Formula	Case	Functional	Remark	Result
inverse perovskite Ti3AlN(110) on a cubic copper(I) bromide (110) substrate	-	r²SCAN+rVV10	this method failed a lab check: work of separation	work of separation W_sep 2.67 J/m^2
yttrium orthovanadate (100) covered by calcium(111)	-	r²SCAN+rVV10 with HSE06 band edges	-	E_c − E_F at the interface 0.08 eV
cubic SrTl(111) on a cubic yttrium hexaboride (111) substrate	-	r²SCAN+rVV10	-	work of separation W_sep 1.40 J/m^2; shortest nearest-neighbor distance across the interface 2.82 Å; work function difference (SrTl minus YB6) -1.69 eV
P in place of Si at the interface of PdSi(001) on Si(111)	0.65×10¹⁴ per cm²	r2SCAN meta-GGA	a nearly equal site gives another shift; the reference site may not be converged; an idealized interface; this method failed its lab check	impurity energy at the interface relative to the Si interior -0.64 eV; interface segregation energy with respect to a bulk-like site in PdSi -1.04 eV